{"formula": "Cd₄TeSe₃", "sg": "P4̄3m", "xc": "PET-MAD-S 1.6 (machine-learned potential)", "highest zone-centre vibration of the computed cell [cm⁻¹]": 169.7, "energy of mixing from CdSe and CdTe in the F-43m structure [meV/atom]": 10.96}
{"formula": "AlIn₂Ga₃As₆", "sg": "P31m", "xc": "SevenNet-l3i5+D3(BJ) (machine-learned potential)", "highest zone-centre vibration of the computed cell [cm⁻¹]": 348.9, "energy of mixing from InGaAs2 and AlGaAs2 in the P3m1 structure [meV/atom]": -5.995}
{"formula": "TaNbP2", "sg": "Pc", "xc": "PBEsol", "highest zone-centre vibration of the computed cell [cm⁻¹]": 413.9, "energy of mixing from NbP and TaP in the I41md structure [meV/atom]": -1.394}
{"formula": "BiSbS₃", "case": "two-dimensional crystal", "xc": "PET-MAD-S 1.6 (machine-learned potential)", "highest zone-centre vibration of the computed cell [cm⁻¹]": 327.9, "energy of mixing from Sb2S3 and Bi2S3 as such sheets [meV/atom]": 7.558}
{"formula": "ZnSiO₃ ilmenite", "xc": "PBEsol", "highest zone-centre vibration of the computed cell [cm⁻¹]": 769.4}
{"formula": "Hf₆SnSiO₁₆", "sg": "C2/m", "xc": "PBE", "highest zone-centre vibration of the computed cell [cm⁻¹]": 801.5, "energy of mixing from Hf3SiO8 and Hf3SnO8 in the C2/m structure [meV/atom]": 20.64, "hole mass (harmonic mean over directions) [m_e]": 2.461}
{"formula": "Mg₃ZnS₄", "sg": "Cmmm", "xc": "PBEsol", "highest zone-centre vibration of the computed cell [cm⁻¹]": 350.4}
{"formula": "ScIn₃N₄", "sg": "Pm3̄m", "xc": "PBE", "highest zone-centre vibration of the computed cell [cm⁻¹]": 469.6, "energy of mixing from ScN and InN in the Fm-3m structure [meV/atom]": 56.06}
{"formula": "fluorite CdF2", "sg": "Fm-3m", "xc": "PBE", "highest zone-centre vibration of the computed cell [cm⁻¹]": 378.3}
{"formula": "3R-CuAlO₂", "xc": "PBEsol", "highest zone-centre vibration of the computed cell [cm⁻¹]": 752.4}
{"formula": "PbSb2O6-type SrSb2O6", "sg": "P-31m", "xc": "PBEsol", "highest zone-centre vibration of the computed cell [cm⁻¹]": 647.6}
{"formula": "TiRuV4W2O20", "sg": "Pm", "xc": "PET-OMat-S (machine-learned potential)", "highest zone-centre vibration of the computed cell [cm⁻¹]": 975.8, "energy of mixing from RuV2WO10 and TiV2WO10 in the Pmn21 structure [meV/atom]": -3.952}
{"formula": "Ti₂SnSiO₈", "sg": "I4̄m2", "xc": "PBE", "highest zone-centre vibration of the computed cell [cm⁻¹]": 888.5, "hole mass (harmonic mean over directions) [m_e]": 1.455}
{"formula": "KLiBi₂O₆", "sg": "R32", "xc": "PBEsol", "highest zone-centre vibration of the computed cell [cm⁻¹]": 641.9}
{"formula": "GeS", "sg": "R3m", "xc": "PBE", "highest zone-centre vibration of the computed cell [cm⁻¹]": 200.0}
{"formula": "cubic SrHfO₃", "sg": "Pm3̄m", "xc": "PBEsol", "highest zone-centre vibration of the computed cell [cm⁻¹]": 878.2}
{"formula": "zinc-blende SiGe", "xc": "PBE", "highest zone-centre vibration of the computed cell [cm⁻¹]": 400.4}
{"formula": "Al₆As₂PSb₃", "sg": "Cm", "xc": "r2SCAN", "highest zone-centre vibration of the computed cell [cm⁻¹]": 399.9, "energy of mixing from Al2AsSb and Al2PSb in the R3m structure [meV/atom]": -0.397}
{"formula": "Mg3CdS4", "sg": "Pm-3m", "xc": "PET-OMat-S (machine-learned potential)", "highest zone-centre vibration of the computed cell [cm⁻¹]": 281.6, "energy of mixing from CdS and MgS in the Fm-3m structure [meV/atom]": 23.20}
{"formula": "ZnCdTi3O8", "sg": "R3m", "xc": "MACE-MPA-0 (machine-learned potential)", "highest zone-centre vibration of the computed cell [cm⁻¹]": 701.9, "energy of mixing from Zn2Ti3O8 and Cd2Ti3O8 in the R-3m structure [meV/atom]": 16.89}
{"formula": "Pb4Zr2TiSnO12", "sg": "I4mm", "xc": "MACE-MPA-0+D3(BJ) (machine-learned potential)", "highest zone-centre vibration of the computed cell [cm⁻¹]": 795.6}
{"formula": "HfV2TiO8", "sg": "Cmm2", "xc": "PET-OMat-S (machine-learned potential)", "highest zone-centre vibration of the computed cell [cm⁻¹]": 766.9}
{"formula": "CsCl-type KBr", "xc": "PBEsol", "highest zone-centre vibration of the computed cell [cm⁻¹]": 116.1}
{"formula": "Al₃GaTe₄", "sg": "I4̄2m", "xc": "PET-OMAD-S (machine-learned potential)", "highest zone-centre vibration of the computed cell [cm⁻¹]": 298.9}
{"formula": "Ag₄Br₃Cl", "sg": "P4̄3m", "xc": "r²SCAN+D3(BJ)", "highest zone-centre vibration of the computed cell [cm⁻¹]": 186.5, "energy of mixing from AgBr and AgCl in the F-43m structure [meV/atom]": 0.706}
{"formula": "In₂AlGa₅", "sg": "Fmmm", "xc": "PET-OMat-S (machine-learned potential)", "remark": "doubtful: it relaxed to a cell whose proportions differ from the given one's by over 8%", "highest zone-centre vibration of the computed cell [cm⁻¹]": 185.5}
{"formula": "CuAu-ordered AlGaAs2", "sg": "P-4m2", "xc": "PBE", "highest zone-centre vibration of the computed cell [cm⁻¹]": 358.5, "energy of mixing from GaAs and AlAs in the F-43m structure [meV/atom]": 2.971}
{"formula": "Ga₆Te₃Se₂S", "case": "two-dimensional crystal", "xc": "PET-OMAD-S (machine-learned potential)", "highest zone-centre vibration of the computed cell [cm⁻¹]": 293.5}
{"formula": "CrMoO₆", "sg": "Pm", "xc": "r²SCAN+rVV10", "highest zone-centre vibration of the computed cell [cm⁻¹]": 1057}
{"formula": "BaSr₂Zr₂SnO₉", "sg": "Cmmm", "xc": "PBE", "highest zone-centre vibration of the computed cell [cm⁻¹]": 777.0}
{"formula": "Sn₂Sb₂SeTe₄", "sg": "Cm", "xc": "PET-OMat-S (machine-learned potential)", "highest zone-centre vibration of the computed cell [cm⁻¹]": 150.8}
{"formula": "Zn4SeS3", "sg": "P-43m", "xc": "PBEsol", "highest zone-centre vibration of the computed cell [cm⁻¹]": 312.1, "energy of mixing from ZnS and ZnSe in the F-43m structure [meV/atom]": 7.583}